Computed values

We ran r2SCAN+rVV10//rev-vdW-DF2 on the dissociation SiH3Cl* → SiH3* + Cl* on the mixed Ru/Si-terminated RuSi(110) surface (CsCl structure) precovered with 2.1 tmm per nm² (0.97 nm² cell, tmm: trimethylenemethane) (remark: the same calculation in rev-vdW-DF2 missed its lab check on clean surfaces' barriers; the barrier may be too high, as the path starts above the reactants' lowest state; the path may rise further; only an estimate, as no saddle converged) and found that its reverse activation energy relative to the separately adsorbed products is 0.71 eV and its transition-state level on the energy profile, with the gas-phase reactant as zero is -1.17 eV.
We ran r2SCAN+rVV10//rev-vdW-DF2 on the reaction HCOOH* → HCO* + OH* on Mo(321) precovered with 2.4 (Cp) per nm² (in-plane cell area 1.67 nm²) (remark: the same calculation in rev-vdW-DF2 missed its lab check on clean surfaces' barriers; the layer rearranges into a lower form than its reference; the layer has a lower arrangement that the search missed) and found that its reverse activation energy relative to the separately adsorbed products is 1.90 eV.
When the elementary step HCOOH(ad) → CHOH(ad) + O(ad) on acac-modified Ir(211) (ligand density 1.6 nm⁻²) (1.82 nm² cell, acac: acetylacetonate) is calculated with r2SCAN+rVV10//rev-vdW-DF2 (remark: the same calculation in rev-vdW-DF2 missed its lab check on clean surfaces' barriers; the layer has a lower arrangement that the search missed; counts from the reactant's rearranged layer; the top may be too high, as its layer is in a higher form than the reactant's; the search may have missed a lower arrangement of the layer), the reverse activation energy relative to the separately adsorbed products is 1.51 eV.
We ran RPBE//rev-vdW-DF2 on dissociation of adsorbed Si2H6 into 2 adsorbed SiH3 on the Si-terminated NiSi2(111) surface precovered with 15.6 Ni per nm² (in-plane cell area 1.15 nm²) (remark: the surface itself rearranges) and found that its reverse activation energy relative to the separately adsorbed products is 1.37 eV and its transition-state level on the energy profile, with the gas-phase reactant as zero is -1.08 eV.
We ran RPBE//rev-vdW-DF2 on the reaction SiH2I2* → SiHI2* + H* on Si-terminated PtSi(011) (axes b < a < c) precovered with 3.8 CH2CHCH2 per nm² (in-plane cell area 1.58 nm²) (remark: the barrier may be too high, as the path starts above the reactants' lowest state; the layer rearranges into a higher form than its reference, and a lower one may exist) and found that its reverse activation energy relative to the separately adsorbed products is 1.97 eV and its transition-state level on the energy profile, with the gas-phase reactant as zero is 1.74 eV.